Simulation summary

Crystal  Case  Theory  Remark  Molecular adsorption energy (negative if bound) [eV]
bare (100) face of copper  (dimethylamino)trimethylsilane adsorbed, 1.01 nm² cell  RPBE//r²SCAN+rVV10  not checked against measurements  0.67
bare (0001) face of cobalt  MoF6 adsorbed, 0.84 nm² cell  r²SCAN+rVV10  -  -1.83
amorphous SiO$_2$ with 4.1×10¹⁴ OH/cm²  Mo(CO)6 adsorbed on a full inhibitor layer of butylphosphonic acid (bound by BuPO3H2 + OH* → PC4H10O3* + H2O; 3.4 per nm²), 1.45 nm² cell  HSE06-D3(BJ)//r²SCAN+rVV10  not checked against measurements; one patch of a glass that a learned potential made; the slab has a lower form  -0.82
bare (110) face of tungsten  MoCl5 adsorbed, 1.13 nm² cell  optB88-vdW//r²SCAN+rVV10  not checked against measurements; a lower, reacted state exists  -6.05
bare (0001) face of ruthenium  trimethylaluminium adsorbed on a full inhibitor layer of bis(dimethylamino)dimethylsilane (bound by SiMe2(NMe2)2 → SiC6H17N2* + ½ H2; 1.9 per nm²), 1.57 nm² cell  optB88-vdW//r²SCAN+rVV10  not checked against measurements  -1.08
amorphous Si$_3$N$_4$ with 4.3 NH$_2$ and 4.3 NH per 100 Å² of surface  MoO2Cl2 adsorbed on a full inhibitor layer of trichloro(propyl)silane (bound by Si(nPr)Cl3 + H* → SiC3H7Cl2* + HCl; 2.6 per nm²), less one molecule per cell,, 1.16 nm² cell  rev-vdW-DF2//r²SCAN+rVV10  not checked against measurements; one patch of a glass that a learned potential made; the slab has a lower form  -0.48
bare (110) face of molybdenum  H2 adsorbed on a full inhibitor layer of benzaldehyde (bound by benzaldehyde → C7H5O* + ½ H2; 2.0 per nm²), 1.54 nm² cell  RPBE//r²SCAN+rVV10  r2SCAN+rVV10 missed its lab check on layers' densities and losses  0.11
amorphous HfO$_2$ with 6.7×10¹⁴ OH/cm²  (cyclopentadienyl)tris(dimethylamido)hafnium adsorbed on a full inhibitor layer of butyl(dimethylamino)dimethylsilane (bound by SiMe2(nBu)(NMe2) + H* → SiC6H15* + C2H7N; 2.5 per nm²), 1.19 nm² cell  rev-vdW-DF2//r²SCAN+rVV10  not checked against measurements; one patch of a glass that a learned potential made  -0.70